Calculated properties

We ran r2SCAN with HSE06's shift on amorphous N50Si50 at 3.029 g/cm³ (remark: a learned potential made the glass; this method failed a lab check: refractive index) and found that its n(633 nm) is 2.582. When amorphous Sn0.37In0.3Ga0.2Zn0.13Ox is calculated with r2SCAN with HSE06's shift (remark: a learned potential made the glass), the n(633 nm) is 2.046. We ran r2SCAN with HSE06's shift on amorphous Si63N37 at 2.482 g/cm³ (remark: a learned potential made the glass; this method failed a lab check: refractive index) and found that its n(633 nm) is 2.978. When amorphous Al0.34Sn0.32In0.2Ga0.14Ox is calculated with r2SCAN with HSE06's shift (remark: a learned potential made the glass), the n(633 nm) is 1.914. When amorphous Si7N3 (mass density 2.555 g cm⁻³) is calculated with r2SCAN with HSE06's shift (remark: a learned potential made the glass; this method failed a lab check: refractive index), the n(633 nm) is 3.445. When amorphous Si0.616C0.384:H (14 at.% H, mass density 2.418 g cm⁻³) is calculated with r2SCAN with HSE06's shift (remark: a learned potential made the glass; this method failed a lab check: refractive index), the n(633 nm) is 3.117. When amorphous Si86P8La6 oxide is calculated with r2SCAN with HSE06's shift (remark: a learned potential made the glass), the n(633 nm) is 1.516. We ran r2SCAN with HSE06's shift on amorphous indium gallium zinc oxide (In0.68Ga0.21Zn0.11O1.445) (remark: a learned potential made the glass) and found that its n(633 nm) is 2.096. We ran r2SCAN with HSE06's shift on amorphous Si3H2 (mass density 1.854 g cm⁻³) (remark: a learned potential made the glass; this method failed a lab check: refractive index) and found that its n(633 nm) is 3.195. We ran r2SCAN with HSE06's shift on amorphous tin germanium oxide (Ge/(Sn+Ge) = 0.22) (remark: a learned potential made the glass) and found that its n(633 nm) is 2.030. When amorphous Zn0.41In0.36Ga0.16Si0.07Ox is calculated with r2SCAN with HSE06's shift (remark: a learned potential made the glass), the n(633 nm) is 2.017. When amorphous Si:H (36 at.% H, mass density 1.989 g cm⁻³) is calculated with r2SCAN with HSE06's shift (remark: a learned potential made the glass; this method failed a lab check: refractive index), the n(633 nm) is 3.306. When amorphous Sn45Zn35In20 oxide is calculated with r2SCAN with HSE06's shift (remark: a learned potential made the glass), the n(633 nm) is 2.092. We ran r2SCAN with HSE06's shift on amorphous Zn0.65Mg0.21Ga0.07W0.07Ox (remark: a learned potential made the glass) and found that its n(633 nm) is 1.968. When amorphous In-Ga-Sn-O (cation ratio In:Ga:Sn = 77:16:7) is calculated with r2SCAN with HSE06's shift (remark: a learned potential made the glass), the n(633 nm) is 2.101. We ran r2SCAN with HSE06's shift on amorphous Ga49Zn29In22 oxide (remark: a learned potential made the glass) and found that its n(633 nm) is 1.992. We ran r2SCAN with HSE06's shift on amorphous indium gallium tin oxide (In0.57Ga0.28Sn0.15O1.575) (remark: a learned potential made the glass) and found that its n(633 nm) is 2.068. We ran r2SCAN with HSE06's shift on amorphous Si–C–O–H (58 at.% Si, 22 at.% C, 8 at.% O and 12 at.% H, mass density 2.474 g cm⁻³) (remark: a learned potential made the glass; this method failed a lab check: refractive index) and found that its n(633 nm) is 3.240. We ran r2SCAN with HSE06's shift on amorphous Si:H (27 at.% H, mass density 2.068 g cm⁻³) (remark: a learned potential made the glass; this method failed a lab check: refractive index) and found that its n(633 nm) is 3.594. We ran r2SCAN with HSE06's shift on amorphous Si63C29N8 at 2.592 g/cm³ (remark: a learned potential made the glass; this method failed a lab check: refractive index) and found that its n(633 nm) is 3.380. We ran r2SCAN with HSE06's shift on amorphous In0.7Ge0.3Ox (remark: a learned potential made the glass) and found that its n(633 nm) is 2.024. When amorphous zinc tin oxide (Zn0.63Sn0.37O1.37) is calculated with r2SCAN with HSE06's shift (remark: a learned potential made the glass), the n(633 nm) is 2.093. When amorphous Zn68Ga24Ge8 oxide is calculated with r2SCAN with HSE06's shift (remark: a learned potential made the glass), the n(633 nm) is 1.948. We ran r2SCAN with HSE06's shift on amorphous Si-Al-La-O-N (cation ratio Si:Al:La = 51:38:11, N/(N+O) = 0.41) (remark: a learned potential made the glass) and found that its n(633 nm) is 1.872. When amorphous Si0.631N0.369:H (16 at.% H, mass density 2.322 g cm⁻³) is calculated with r2SCAN with HSE06's shift (remark: a learned potential made the glass; this method failed a lab check: refractive index), the n(633 nm) is 2.851. When amorphous Zn0.63Ge0.2Sn0.17Ox is calculated with r2SCAN with HSE06's shift (remark: a learned potential made the glass), the n(633 nm) is 1.979. We ran r2SCAN with HSE06's shift on amorphous tin zinc oxide (Sn0.51Zn0.49O1.51) (remark: a learned potential made the glass) and found that its n(633 nm) is 2.060. When amorphous indium tin oxide (In0.59Sn0.41O1.705) is calculated with r2SCAN with HSE06's shift (remark: a learned potential made the glass), the n(633 nm) is 2.112. When amorphous In-Sn-Zn-O (cation ratio In:Sn:Zn = 80:15:5) is calculated with r2SCAN with HSE06's shift (remark: a learned potential made the glass), the n(633 nm) is 2.155. When amorphous Sn0.61In0.32Ge0.07Ox is calculated with r2SCAN with HSE06's shift (remark: a learned potential made the glass), the n(633 nm) is 2.096. We ran r2SCAN with HSE06's shift on amorphous zinc indium gallium oxide (Zn0.45In0.39Ga0.16O1.275) (remark: a learned potential made the glass) and found that its n(633 nm) is 2.090. We ran r2SCAN with HSE06's shift on amorphous Si0.831C0.104N0.065:H (23 at.% H, mass density 2.295 g cm⁻³) (remark: a learned potential made the glass; this method failed a lab check: refractive index) and found that its n(633 nm) is 3.662.